Calculated properties

| Crystal | Symmetry | Case | experiment | Theory | Remark | Result |
|---|---|---|---|---|---|---|
| inverse spinel Ga2MgO4 | Imma, orthorhombic | substitutional N on the O site (N_O), 8i site at (0.24, 0.25, 0.0), under the growth conditions most favorable for the defect | - | r²SCAN with HSE06 band edges | - | formation energy with Fermi level in mid gap 2.52 eV |
| (01-11)-oriented t-Se surface | - | terminated by a half layer of Se over Se and Se, from the bulk band edges | Se (P3121): electron affinity = 4.23 eV (298 K) | r²SCAN+rVV10 | - | electron affinity 4.12 eV |
| rutile GeO2 | P4_2/mnm, tetragonal | Si-H pair (Si_Ge–H_i) | - | r2SCAN | - | binding energy (positive if they attract) (Si_Ge(0) + H_i(+1) → Si_Ge–H_i(+1)) 0.13 eV |
| TiP | P6_3/mmc, hexagonal | - | - | r2SCAN | - | volume 15.5 Å³ per atom |
| Sr3O5C | I4/mcm, tetragonal | substitutional S on the O site (S_O), 16l Wyckoff site, x = 0.12, y = 0.62, z = 0.33 | - | HSE06 | - | transition level above valence band (+3/+2) 0.51 eV; transition level below conduction band (+3/+2) 6.07 eV; transition level above valence band (+2/0) 1.89 eV; transition level below conduction band (+2/0) 4.69 eV; transition level above valence band (0/-2) 5.39 eV; transition level below conduction band (0/-2) 1.19 eV |
| (110)-oriented MnN surface | F-43m, cubic | terminated by MnN over MnN | - | r2SCAN | - | work function 4.51 eV |
| Al2Ca4Si2O11 | C2, monoclinic | vacancy on the Ca sublattice (V_Ca), at (0, 0, 0), Wyckoff 2a | - | r²SCAN with HSE06 band edges | further charges may be stable | emission width at 300 K (electron capture at charge -1) 0.74 eV |
| low quartz (SiO2) | - | Al-C pair (Al_Si–C_Si) | - | PBE0 | - | transition level above valence band (+1/0) 0.84 eV; transition level above valence band (0/-1) 2.43 eV |